First-principles data

Compound; Symmetry; Method; Remark; Result
Mg6LaTi; P4/mmm; DFT (r2SCAN); not the ground state; volume 24 Å³/atom
NaHgSe; C2/m; hybrid DFT (HSE06); -; calculated bandgap energy 2.1 eV